Calculated properties

compound  symmetry  case  method  result
MgMn5S3Se3  P3m1  -  DFT (PBE)  maximum site-projected spin moment 4.401 Bohr magnetons
CdSeO4  Cmcm  +2.25% uniaxial strain along [100]  DFT (PBE)  orientationally averaged effective hole mass (harmonic average) 1.792 m_0; strain-induced change in total energy 1.914 meV/atom; uniaxial stress σ (positive in tension) 1.816 GPa
TaMoCN  Pmm2  -  SevenNet-0 (machine-learned potential)  average volume per atom 10.9 A^3/atom
TiV3O8  P2/m  at 10 GPa  DFT (PBEsol)  net spin moment 0.25 μ_B/atom